First-principles data

Pt4S3Se5 (space group Cm), sheet, 1 layer | r²SCAN+D3(BJ)-ATM (remark: doubtful) | CBM depth below vacuum: 4.19 eV
monoclinic CuIrS2 (copper iridium sulfide) (space group P2/m), (100)-oriented surface, 17.7 Å film | HSE06 | CBM depth below vacuum: 2.88 eV
rhombohedral KBiSSe (space group R3m), (11-20)-oriented surface, 4.2 Å film | HSE06 | CBM depth below vacuum: 2.01 eV
tetragonal Ba2SeTe (space group P4/mmm), (110)-oriented surface, 13.5 Å film | optB86b-vdW | CBM depth below vacuum: 2.74 eV
InGeS3, substitutional Te impurity at the S site (Te_S) in a sheet, 16.7% Te | HISS (remark: doubtful) | CBM depth below vacuum: 4.19 eV
trigonal GaAlSeS (space group P3m1), two-dimensional crystal, 2 layers | HSE06+D3 (remark: doubtful) | CBM depth below vacuum: 3.22 eV
monoclinic Cs2HfCl4Br2 (space group C2/m), (010)-oriented surface, 14.7 Å film | PBEsol | CBM depth below vacuum: 3.07 eV
monoclinic Bi2In2Sb2Te9 (space group C2/m), two-dimensional crystal, 1 layer | HSE06+D3(BJ) | CBM depth below vacuum: 4.65 eV
monoclinic PdN2O6 (space group P21/c), two-dimensional crystal, 2 layers | LDA | CBM depth below vacuum: 5.79 eV
tetragonal CsClF (space group I4/mmm), (110)-oriented surface, 9.0 Å film | vdW-DF2 | CBM depth below vacuum: 2.86 eV
tetragonal Rb3Mn2Br7 (rubidium manganese bromide) (space group I4/mmm), (001)-oriented surface, 13.6 Å film | r²SCAN+rVV10 (remark: not the ground state) | CBM depth below vacuum: 2.48 eV
orthorhombic CuBiSF2 (space group Cmcm), (110)-oriented surface, 7.3 Å film | PBEsol | CBM depth below vacuum: 3.61 eV